Calculated properties

| Crystal | Symmetry | System | Functional | Remark | Result |
|---|---|---|---|---|---|
| Ti2TaNbCo12 intermetallic | P4/mmm | neutral Co vacancy (next to 8 Co, 2 Ta and 2 Ti), 32-atom cell, from the pure elements | GGA-PBEsol | doubtful: the cells may be in different spin or electronic states, so their differences needn't come from the stated change | E_f 2.29 eV |
| Fe5PtPd3Ni | P4mm | - | HSE | doubtful: it includes the strain energy of another functional's geometry | E_f -0.33 eV atom⁻¹ |
| Ba2MgH6 (barium magnesium hydride) | Fm-3m | - | GW (G₀W₀@r2SCAN) | - | computed widest band gap in the vicinity of the Fermi level 4.109 eV; computed E_LUMO − E_HOMO 4.109 eV |
| Ti8Co7Ir intermetallic | I4/mmm | - | GGA-PBEsol | - | average DOS within approximately ±0.4 eV of the Fermi level 1.101 states/eV per atom; electron spin polarization in an energy window around E_F 13.51 %; maximum local spin moment 1.036 μB; excess enthalpy over a mechanical mixture of P4/mmm TiIr and P4/mmm TiCo -3.061 meV per atom |
| Fe4Co2SnSi (iron cobalt tin silicide) | P-4m2 | - | GGA-PBEsol | - | average DOS within approximately ±0.4 eV of the Fermi level 0.736 states/eV per atom; electron spin polarization in an energy window around E_F -15.88 %; Hill shear modulus 84.99 GPa; polycrystalline Young's modulus (Hill) 225.3 GPa; stiffness matrix element C11 359.9 GPa; stiffness matrix element C12 95.56 GPa |
| BaAuGe | P213 | As substituting for Ge, 1 in 8 | r2SCAN+SOC | - | average DOS within approximately ±0.4 eV of the Fermi level 0.444 states/eV per atom |
| CdZn4Se4Te | R3m | (11-20) surface, 4.1 Å film | GGA-PBEsol | - | ionization energy 5.72 eV |
| TaMo3Se8 | Imm2 | Bi substituting for Mo (site 2 of 2), 1 in 6 | r2SCAN+D3(BJ) | - | unit-cell parameter a 3.450 angstrom; unit cell dimension b 25.45 angstrom; c 5.983 angstrom; average bond length at the dopant site (6 nearest neighbors) 2.756 angstrom; per-atom volume change ΔV/V_0 5.165 % |
| GaP (gallium phosphide) | P42/mnm | (001)-oriented surface, 3.8 Å film | HSE | - | avg. NN distance r_NN 2.255 angstrom; extent of the slab's atomic coordinates along the surface normal 2.324 angstrom; minimum atomic pair distance r_min 2.255 angstrom |
| Cs3KLi2Sb2 (cesium potassium lithium antimonide) | Pm | - | PBEsol+D3 | doubtful: it includes the strain energy of another functional's geometry | excess enthalpy over a mechanical mixture of Cmcm K2LiSb and Cmcm Cs2LiSb 7.337 meV per atom |
| NbMo8 intermetallic | I4/mmm | (110)-oriented surface, 20.0 Å film | r2SCAN+D3(BJ) | - | average DOS within approximately ±0.2 eV of the Fermi level 0.639 states/eV per atom |
| V3W3N4 (vanadium tungsten nitride) | P4mm | - | GGA-PBEsol | - | stiffness matrix element C33 607.0 GPa; stiffness matrix element C44 163.2 GPa; Poisson's ratio (Voigt–Reuss–Hill average) 0.266; longitudinal wave speed c_L in a polycrystal 6.956 km/s; polycrystalline transverse sound velocity 3.930 km/s; θ_D from elastic constants 599.3 K |
| Cd5Zn3SSe7 | R3m | neutral Se vacancy (site 2 of 7), 48-atom cell, from the pure elements | SevenNet-0 (machine-learned potential) | - | E_f 2.38 eV |
| NaPdPS4 | Fmmm | neutral Pd self-interstitial, 28-atom cell, from the pure elements | MS2 | doubtful: it includes the strain energy of another functional's geometry | E_f 1.74 eV |
| InGa2Te2Se | Cm | sheet, 1 layer | PET-MAD-S 1.6+D3(BJ) (machine-learned potential) | - | E_f -0.43 eV atom⁻¹ |
| Ti4WRu3 intermetallic | P4/mmm | (110)-oriented surface, 8.6 Å film | HSE | - | average DOS within approximately ±0.2 eV of the Fermi level 0.675 states/eV per atom |